Calculated properties

compound & case & functional & remark & result \\
\hline
gaseous IrMeF & name: fluoro(methyl)iridium & ωB97M-V//ωB97X-D3(BJ) & a ground state's spin is unsure & Ir-centred 5d character of the orbital holding the additional electron in the structurally rearranged anion 69 %; Ir-centred 6s character of the orbital holding the additional electron in the structurally rearranged anion 23 %; rms radius of the added electron's orbital after rearrangement of the anion 1.4 Å \\
gaseous Ir(MeCp)(C4H6) & name: (butadiene)(methylcyclopentadienyl)iridium & ωB97M-V//ωB97X-D3(BJ) & the ion is at best metastable & Ir-centred 5d character of the orbital holding the additional electron in the structurally rearranged anion 52 %; C-centred 2p character of the orbital holding the additional electron in the structurally rearranged anion 34 %; Ir-centred 6s character of the orbital holding the additional electron in the structurally rearranged anion 5 %; rms radius of the added electron's orbital after rearrangement of the anion 1.9 Å \\